Computed values

formula	system	functional	remark	result
thermal atomic layer deposition of ruthenium on Ru(0001) using sequential pulses of bis(ethylcyclopentadienyl)ruthenium, O₂ and NH₃	doses: 10 Pa for 2 s then 100 Pa for 10 s then 100 Pa for 10 s, with 5 s purges	a mean-field microkinetic model on RPBE//rev-vdW-DF2 (worse than guessing on published processes)	this model missed its lab check; the model has no sink for the precursor's carbon, so any that stays limits growth; etching; that may be false, as this functional puts deposition too far uphill; etching may be this functional's error	net Ru GPC at 400 °C -1.2 atoms/nm²
thermal ALD of RuSi on Ru/Si-terminated CsCl-type RuSi(110) from Ru(chd)(CO)3, then SiH2Cl2	doses: 10 Pa for 2 s then 100 Pa for 10 s, with 5 s purges, chd: 1,3-cyclohexadiene	a mean-field microkinetic model on r²SCAN+rVV10//rev-vdW-DF2 (worse than guessing on published processes)	this model missed its lab check; growth from the precursor alone may be false; the model has no sink for the precursor's carbon, so any that stays limits growth; some by-products' volatility is assumed; unlimited, CVD-like growth from an endless supply of gas, off the film's composition, with solid SiC favoured	net Ru GPC at 400 °C 0.46 atoms/nm²; net Si GPC at 400 °C 0.69 atoms/nm²